1. ZnO(0001) (wurtzite, hydroxylated, 5.6 bridging OH/nm²), surface Zn atom (bonded to 4 O; 1.2 Å below the adsorbate-free surface's top heavy atom; one of 3 alike) beside the adsorbed product of the step O-H* + GaMe3 → O-GaMe2* + CH4, coverage 0.92 × 10¹⁴ cm⁻²: HSE06 ΔSCF on r²SCAN+rVV10 geometries (remark: its lab check passed, but had no case like this; the slab has an unscreened polarization field; the slab's own field lowers the top's lines by roughly 0.2 eV against the substrate's; its calibration, in a metal, may not carry over; the product may have lower forms) zinc 2p3/2 ionisation energy referred to the adsorbate-free surface's vacuum level after calibration against a single measured line 1024.74 eV
2. amorphous InGaZnO4 with 6.9 OH per nm², surface Zn atom (bonded to 3 O, and to Cl of the adsorbate; 0.9 Å below the adsorbate-free surface's top heavy atom) beside intact adsorbed TaCl5, coverage 0.86 per nm²: HSE06 ΔSCF on r²SCAN+rVV10 geometries (remark: its lab check passed, but had no case like this; one small patch, and a learned potential made the glass; the surface is metastable, as it has a lower form; its calibration, in a metal, may not carry over; at best metastable, as a reacted form is lower; a bond of the surface opens) zinc 2p3/2 ionisation energy referred to the adsorbate-free surface's vacuum level after calibration against a single measured line 1026.43 eV